Simulation summary

| Crystal | Symmetry | Case | Theory | Remark | Result |
|---|---|---|---|---|---|
| Si(001) with an overlayer of Si<sub>4</sub>O<sub>5</sub>N<sub>2</sub> | - | regular Si-Si bond with added 2 H (charge 0; 1.0 Å into the Si from the interface; nearest its centre are Si at 0.7 Å, H at 0.8 Å and O at 2.0 Å) in a stack | PBEsol on HSE06 geometries | atoms' shifts narrowly missed their lab check; one small model of the interface; a bond of the stack has broken | initial-state Si 2p binding energy shift due to the defect, for a single atom 4.5 Å from the defect centre -0.08 eV; initial-state Si 2p binding energy shift due to the defect, for a single atom 4.6 Å from the defect centre -0.06 eV; initial-state Si 2p binding energy shift due to the defect, for a single atom 4.7 Å from the defect centre 0.00 eV; initial-state N 1s binding energy shift due to the defect, for a single atom 4.8 Å from the defect centre -0.11 eV; initial-state Si 2p binding energy shift due to the defect, for a single atom 5.4 Å from the defect centre -0.02 eV; initial-state Si 2p binding energy shift due to the defect, for a single atom 5.5 Å from the defect centre -0.02 eV |
| hydroxylated MgO(111) surface with 13.1 bridging OH groups per nm² | - | C atom (in C5H5MgO3; bonded to H, O and 2 C; one of 2 alike) of the adsorbed product of the step O-Mg(C5H5)* + O3 → O-Mg(C5H5O3)* (earlier: MgCp2 binds at O-H and loses Cp as CpH), coverage 1.09 per nm² | HSE06 ΔSCF on r2SCAN+rVV10 geometries | its lab check passed, but had no case like this; the product may have lower forms | E<sub>B</sub>(C 1s) (adsorbate-free surface E<sub>vac</sub> = 0, calibrated to one experimental line) 289.46 eV |
| zinc-blende ZnS(110), with one H2S for each top Zn, a third of them split into SH and H | - | C atom (in C6H7N; bonded to H and 2 C; one of 5 alike) of reacted aniline (bonded to the surface, from which H2S came loose), coverage 0.82 per nm² | r2SCAN ΔSCF on r2SCAN+rVV10 geometries | not checked against measurements; the surface is metastable, as it has a lower form; other products may be lower | C 1s XPS binding-energy shift w.r.t. C bonded to H and 2 C in gas-phase benzenamine, averaged over 5 such atoms -0.51 eV; initial-state part of the C 1s shift (relative to C bonded to H and 2 C in gaseous aniline, a mean over 5 such atoms) 0.69 eV; final-state (screening) part of the C 1s shift (relative to C bonded to H and 2 C in gaseous aniline, a mean over 5 such atoms) -1.20 eV |
| decomposition of Si<sub>3</sub>H<sub>8</sub>* to SiH<sub>3</sub>SiH<sub>2</sub>SiH<sub>2</sub>* + H* on Ru/Si-terminated RuSi(110) in the CsCl structure type, preloaded with 7.2 Cl/nm² | - | 0.97 nm² cell | rev-vdW-DF2 | this method missed its lab check on clean surfaces' barriers; the surface itself rearranges; the layer rearranges into a higher form than its reference, and a lower one may exist; the barrier may be too high, as the path starts above the reactants' lowest state; the saddle has no imaginary mode on a rigid slab; the saddle is mainly another motion than the bond's breaking | reverse activation barrier from the separately adsorbed products 0.14 eV |
| β-Si3N4(0001) with 6.0 NH2 and 6.0 NH per nm² | - | etch step (*N)2SiF2 + HCl(g) → (*N)SiClF2 + *NH (HCl breaking the Si-N back bond; once the site has reacted with 1 HF; the site also has a dative bond to *NH2), 1.50 nm² cell | rev-vdW-DF2//r2SCAN+rVV10 | not checked against measurements; a proton is already shared or passed in the adsorbed state | binding energy of the reactant on the surface before reaction (negative if bound) -0.98 eV |
| amorphous Ga-Zn-O with Ga:Zn = 5:1 | - | O atom (neighbours Ga at 1.85 Å (which has 4 O), Ga at 1.94 Å (5 O), Zn at 2.08 Å (4 O); 2.45 Å from the defect) at interstitial H (charge -1; as H on metal; nearest metals Ga at 1.6 Å, Zn at 1.9 Å, Ga at 3.0 Å, Ga at 3.2 Å and Ga at 3.2 Å) | r2SCAN | such values missed their lab check; a learned potential made the glass; usually not the lowest form at this charge | electric quadrupole coupling constant C_Q of the O-17 nucleus 4.76 MHz; quadrupole asymmetry parameter η 0.73 |
| neutral hydrolysis in water of the Y–O bond in the Y silicate cluster model Y(OH)<sub>2</sub>(H<sub>2</sub>O)–OSi(OH)<sub>3</sub> | - | 3 further explicit waters, in pure water, hydrolysis | PBE0-D3(BJ)/SMD//B3LYP-D4 | this method missed its lab check; the change with temperature is unreliable; the metal has fewer neighbors than in many solids, so may react far more easily than its film; the metal may hold too few waters; ωB97M-V's barriers on metals are below measured ones; forms with a further bridge, which can be much lower, were left out | log10 of the reaction rate per bond in 1/s from the Eyring equation for pure water at 80 °C 8.4; log10 of the reaction rate per bond in 1/s from the Eyring equation for pure water at 160 °C 9.2 |
| reaction Ir(acac)(CO)2(g) + 27/4 O2(g) → Ir(s) + 7 CO2(g) + 7/2 H2O(g) | - | acac: acetylacetonate | optB88-vdW//rev-vdW-DF2 | this method missed its lab check, putting depositions too far uphill | reaction energy without zero-point or thermal corrections -28.41 eV; Gibbs free energy of reaction at 200 °C and 1 bar partial pressure of each gas -29.81 eV; Gibbs free energy of reaction at 300 °C and 1 bar partial pressure of each gas -30.12 eV; Gibbs free energy of reaction at 400 °C and 1 bar partial pressure of each gas -30.44 eV |
| m-phase HfO<sub>2</sub> (P21/c) containing gallium at 9.38% and vanadium at 9.38% of all cations | - | stress-free, one quasi-random Hf26Ga3V3O64 cell | r2SCAN+rVV10 | - | ε<sub>r</sub>^S (static, mean) 20.7; smallest principal component of the clamped static dielectric tensor 15.9; second-largest principal static permittivity at constant strain 21.7; highest principal static k value at fixed strain 24.3 |
| a bilayer of GaSe-type Ga2SeTe (Te-Ga-Ga-Se from the bottom) on ZrSe2 sliding from AbC AbbA to AbC BccB stacking | - | sites lettered from the bottom, anions in capitals, strained to a common lattice | r2SCAN+rVV10 | not checked against measurements | unit-cell parameter 3.854 Å; biaxial strain in the ZrSe<sub>2</sub> layer 1.65 %; biaxial strain of the GaSe-type Ga2SeTe (Te-Ga-Ga-Se from the bottom) layer -1.54 %; magnitude of the electrostatic potential step across a lone GaSe-type Ga2SeTe layer on this lattice 0.336 V |
| pristine (-111) facet of m-ZrO<sub>2</sub> | - | Br atom (bonded to O and Zr of the surface) of reacted Br2 (split into Br (on Zr) and Br (on O and Zr)), coverage 0.75 per nm² | r2SCAN ΔSCF on r2SCAN+rVV10 geometries | not checked against measurements; other products may be lower | initial-state contribution to the Br 3d5/2 core-level shift relative to Br bonded to Br in gas-phase Br<sub>2</sub> 0.33 eV |
| wurtzite AlN | P63mc | Ti on Al's site next to Zr on Al's site, in its lowest form at each charge | HSE06 | the spin is unsure; not checked against measurements | relaxation volume in charge state -1 with the Fermi level at the valence band maximum 14.0 Å^3; defect relaxation volume in charge state -1 at E<sub>F</sub> = E<sub>CBM</sub> 7.0 Å^3; strain derivative of the defect formation energy, dE_f/dε, for biaxial tension in the (001) plane, q = -1, E<sub>F</sub> at the VBM -547 meV/%; strain sensitivity of the defect formation energy under [100] uniaxial tensile stress, signed minimum over orientations (q = -1, Fermi level at VBM) -214 meV/%; max ∂E<sub>form</sub>/∂ε for [100] uniaxial stress, tension positive, maximum taken over orientations, charge state q = -1, ε<sub>F</sub> = VBM -184 meV/% |
| surface reaction Co(CH<sub>3</sub>NC(CH<sub>3</sub>)NCH<sub>2</sub>)_ads → Co_ads + CH<sub>3</sub>NC(CH<sub>3</sub>)NCH<sub>2</sub>_ads on Co/Si-terminated CoSi<sub>2</sub>(110) | - | - | optB88-vdW//rev-vdW-DF2 | this method puts whole depositions too far uphill | ΔE<sub>r</sub> (each adsorbed species calculated separately) -0.71 eV |
| a parallel bilayer of CdI2-type PbBr2 in AbC BcA stacking | - | sites lettered from the bottom, anions in capitals | r2SCAN+rVV10 | - | interlayer distance between facing atomic planes 2.987 Å; interlayer shear mode (SM) frequency for rigid layers 13.3 cm^-1; out-of-plane rigid-layer mode frequency 22.4 cm^-1 |
| alpha-beryllium oxide | - | Be-site vacancy (V<sub>Be</sub>), net spin 2 μB at charge 0 and 1 μB at charge -1 | DD-r2SCAN | such values missed their lab check | E<sub>em</sub>^vert (e⁻ capture, initial q = 0) 7.26 eV; vertical optical transition energy for electron ionization at q = -1 10.12 eV; vertical photoluminescence energy for hole capture at charge -1 1.59 eV; vertical photoionisation energy for hole release from charge state 0 4.45 eV |
| bixbyite indium oxide | Ia-3 | Tc substituting for In (Tc<sub>In</sub>), charge +3, spin 1/2, on the In site with 6 O at a mean 2.19 Å, about C2 symmetry, nucleus: O with 1 Tc at 1.85 Å and 3 In at 2.34 to 2.42 Å, 1.85 Å from the atom with the most spin, mean of 2 alike | DD-PBE0 on HSE06 geometries | - | ¹⁷O isotropic hyperfine coupling constant -5.75 MHz; ¹⁷O anisotropic HFCC A<sub>aniso</sub> (A∥ = A<sub>iso</sub> + 2A_aniso) -14.8 MHz; ¹⁷O quadrupolar coupling constant C<sub>Q</sub> 3.58 MHz; N↑ − N↓ in the atom's Voronoi cell 0.083 electrons |
| amorphous Ga-Zn-O with Ga:Zn = 1:1 | - | O atom (bonded to 2 Ga and 1 Zn at 1.83 to 1.97 Å), defect-free, quenched sample 5 | r2SCAN | such values missed their lab check; a learned potential made the glass | electric quadrupole coupling constant C_Q of the O-17 nucleus 5.30 MHz; quadrupole asymmetry parameter η 0.62 |
| IGZO | P2/m | defect pair of F at an interstitial site and Li substituting for Zn (F<sub>i</sub>–Li<sub>Zn</sub>), Ga and Zn ordered in rows, charge -1, spin 1/2, about C1 symmetry, nucleus: Li with 1 F at 1.80 Å and 3 O at 1.96 to 2.00 Å, part of the defect, 2.68 Å from the atom with the most spin | HSE06 | - | smallest-magnitude principal value of the ⁷Li hyperfine tensor 1.66 MHz; ⁷Li principal hyperfine coupling constant of intermediate magnitude -1.76 MHz; ⁷Li principal hyperfine coupling constant of largest magnitude -2.30 MHz |
| CoCl2(10-14) with one added CoCl2 unit | - | reaction Co* + 2 Cl* + 2 N2H4(g) → CoCl2(N2H4)2(g) at the added Co atom (originally bonded to 4 Cl), 1.49 nm² cell | rev-vdW-DF2//r2SCAN+rVV10 | not checked against measurements; another spin state is close in energy; its electronic state is in doubt | overall reaction energy, normalized per atom removed -1.08 eV |
| aqueous cleavage of the Ge-O bond of GeH(GeH3)2-OH (a cluster model of germanium) by acid hydrolysis with H3O⁺ | - | 3 further explicit waters, etchant at 1 mol/L, associative path | LC-ωPBE-D3(BJ)/SMD//B3LYP-D4 | this method missed its lab check | Gibbs free energy of the reactant complex relative to the separated reactants at 25 °C 16.9 kJ mol⁻¹; Gibbs energy of the addition intermediate at 25 °C measured from the isolated reactants 20.9 kJ mol⁻¹; free energy of the product complex with respect to the isolated reactants at 25 °C 18.3 kJ mol⁻¹ |
| α-cristobalite SiO<sub>2</sub>(101) slab with single (Q3) silanols at a coverage of 4.9 nm⁻² | - | O atom (in C9H21O3Ti; bonded to C and Ti; one of 3 alike) of the adsorbed product of the step O-SiMe3* + Ti(OiPr)4 → O-Ti(OiPr)3* + SiMe3(OiPr) (earlier: SiMe3(NMe2) binds at O-H and loses NMe2 as HNMe2), coverage 0.61 per nm² | PBEsol ΔSCF on r2SCAN+rVV10 geometries | its lab check passed, but had no case like this; the product may have lower forms | E<sub>B</sub>(O 1s) (adsorbate-free surface E<sub>vac</sub> = 0, calibrated to one experimental line) 537.18 eV; O 1s BE shift from the substrate signal -0.76 eV |
| MgSe<sub>2</sub>Zn | P-4m2 | Fe at an interstitial site (Fe<sub>i</sub>), an ordered alloy | r2SCAN+rVV10 | a lower state may be missing | no. of unpaired electrons for defect charge +3 5; no. of unpaired electrons for defect charge +2 4; no. of unpaired electrons for defect charge +1 3; no. of unpaired electrons for defect charge 0 2; Fe site-projected magnetic moment inside the PAW augmentation sphere, defect charge +3 3.62 μ_B; Fe site-projected magnetic moment inside the PAW augmentation sphere, defect charge +2 3.34 μ_B |
| V_N–F pair near the Si<sub>3</sub>N<sub>4</sub>/GaN heterointerface on the polar faces | - | 1.2 Å into the amorphous Si3N4 from interface 1, the Ga face, (0001), of GaN against Si3N4 | HSE06 | one site in one model | net spin magnetic moment in charge state 0 0.00 μ_B; F–Si bond length, the shortest bond of the F atom, in charge state 0 1.614 Å; Q(F) from IAO analysis, charge state 0 -0.51 e |
| 4H-silicon carbide | - | defect pair of a C-site vacancy and a Si-on-C antisite defect (V<sub>C</sub>–Si<sub>C</sub>), 4H polytype, charge -1, C1 symmetry, local vibrational mode: the highest of 2, mainly a stretch of Si-Si, in a phonon gap | PBEsol at r2SCAN's lattice | its lab check passed, but had no case like this | ν<sub>harm</sub> 639 cm^-1 |
| zirconium disilicide | Cmcm | freestanding 0.59-nm-diameter nanowire oriented along the [100] direction, 6 atoms per repeat, as Zr2Si4, 300 K, current along the wire | PBEsol on rescaled r2SCAN geometries | not checked against measurements | Sharvin conductance 3.28 G₀; Sharvin conductance per unit area 0.948 ×10¹⁵ S/m²; ballistic conductance per unit area relative to bulk 2.79; fraction of bulk conductivity at the same constant scattering time 1.63; percentage of ballistic conductance carried by majority-spin electrons 43 % |
| Ru(acac)3 on the Al-covered Ru(0001) surface (Al coverage 13.2 nm⁻²) | - | 1.59 nm² cell, acac: acetylacetonate | RPBE//rev-vdW-DF2 | the same calculation in rev-vdW-DF2 missed its lab check on clean surfaces; the surface itself rearranges; the search may have missed a lower arrangement of the layer | E<sub>ad</sub> (negative = bound) 1.16 eV; coverage-induced change in adsorption energy from the clean surface (positive if weaker) 0.11 eV |
| alpha-alumina | - | defect pair of Si substituting for Al and C substituting for O (Si<sub>Al</sub>–C<sub>O</sub>), charge +2, spin 1/2, about C1 symmetry, nucleus: O with 4 Al at 1.83 to 1.99 Å, 2.51 Å from the atom with the most spin | r2SCAN on HSE06 geometries | - | ¹⁷O quadrupolar coupling constant C<sub>Q</sub> 2.40 MHz; N↑ − N↓ in the atom's Voronoi cell 0.056 electrons |
| tetragonal (P42/nmc) ZrO2 with Pr on 12.5% of the cation sites and compensating vacancies on 3.12% of the O sites | - | stress-free, one quasi-random Zr28Pr4O62 cell | HSE06 | not checked against measurements; 4f levels left out | computed E<sub>g</sub> (counting any defect levels) 5.50 eV |
| tetragonal SrTiO3 | I4/mcm | Co on Ti's site, charge -2, spin 3/2, about Ci symmetry, nucleus: O with 1 Ti at 1.81 Å, 1 Co at 2.05 Å and 4 Sr at 2.70 to 2.79 Å, 2.05 Å from the atom with the most spin, mean of 6 alike | PBEsol on HSE06 geometries | some of the distortion may be the host's own | ¹⁷O isotropic hyperfine coupling constant -17.4 MHz; ¹⁷O anisotropic HFCC A<sub>aniso</sub> (A∥ = A<sub>iso</sub> + 2A_aniso) -2.89 MHz; ¹⁷O quadrupolar coupling constant C<sub>Q</sub> -0.78 MHz; N↑ − N↓ in the atom's Voronoi cell 0.070 electrons |
| ligand-exchange pathway from AlH<sub>2</sub>F + BH<sub>3</sub> to AlH<sub>3</sub> + BH<sub>2</sub>F in the gas phase | - | - | collision-limit rate theory on PBE0-D3(BJ)//ωB97X-D3(BJ) | not checked against measurements; no saddle was found, and the real rate may be far lower; the pair may be trapped as a complex | log10 of an upper bound on the high-pressure-limit rate coefficient in cm³ molecule⁻¹ s⁻¹ at 100 °C -13.9; log10 of an upper bound on the high-pressure-limit rate coefficient in cm³ molecule⁻¹ s⁻¹ at 200 °C -12.9; log10 of an upper bound on the high-pressure-limit rate coefficient in cm³ molecule⁻¹ s⁻¹ at 300 °C -12.2; log10 of an upper bound on the high-pressure-limit rate coefficient in cm³ molecule⁻¹ s⁻¹ at 400 °C -11.8 |
| monolayer WSe2 on a polar monolayer of α-In2Se3-type In2S3 | - | 2×2 on √3×√3 cells, rotated by 30°, the polar layer strained to fit, the polar layer's dipole away from WSe2, which lies on its sixfold side | r2SCAN+rVV10 | not checked against measurements; rough, as the gap is nearly or fully closed | change in electrostatic potential from the vacuum below to the vacuum above -1.396 V |
| gaseous ZnEt2(NH3) | - | name: amminediethylzinc | binary-encounter-Bethe (BEB) theory on G0W0 levels//ωB97X-D3(BJ) | not checked against measurements | electron-impact ionization rate constant (Maxwellian EEDF, T<sub>e</sub> = 2 eV) 6.9e-16 m³/s; electron-impact ionization rate constant (Maxwellian EEDF, T<sub>e</sub> = 3 eV) 4.7e-15 m³/s; electron-impact ionization rate constant (Maxwellian EEDF, T<sub>e</sub> = 5 eV) 2.8e-14 m³/s; electron-impact ionization rate constant (Maxwellian EEDF, T<sub>e</sub> = 10 eV) 1.4e-13 m³/s |